Calculated properties

GGA-PBE run on Ba2HgB2O6 in R-3m, at 2.5 GPa (remark: doubtful) finished: direction-averaged hole mass mh (harmonic mean) = 1.434 m_0
GGA-PBEsol run on trigonal Cs2PdC2 in P-3m1, No. 164 finished: direction-averaged hole mass mh (harmonic mean) = 0.588 m_0
GGA-PBEsol run on monoclinic Ge2SnN4 in Pm, No. 6 (remark: doubtful) finished: direction-averaged hole mass mh (harmonic mean) = 3.238 m_0
GGA-PBEsol run on orthorhombic Hf3ZrO8 in Pmm2, No. 25, +0.75% biaxial strain parallel to (100) (remark: doubtful) finished: direction-averaged hole mass mh (harmonic mean) = 1.181 m_0
optB88-vdW run on AlIn3P4 in P-43m, +1% uniaxial strain along [110] finished: direction-averaged hole mass mh (harmonic mean) = 0.224 m_0
GGA-PBE run on rhombohedral BaHgO2 in R-3m, No. 166, uniaxial strain ∥ [1-100]: +0.8% (remark: doubtful) finished: direction-averaged hole mass mh (harmonic mean) = 1.418 m_0
PBE+D3(BJ) run on hexagonal gallium(II) sulfide in P-6m2, No. 187 finished: direction-averaged hole mass mh (harmonic mean) = 0.395 m_0
LDA run on 1T-HfS2 in P-3m1, +1% uniaxial strain along [1-100] finished: direction-averaged hole mass mh (harmonic mean) = 0.624 m_0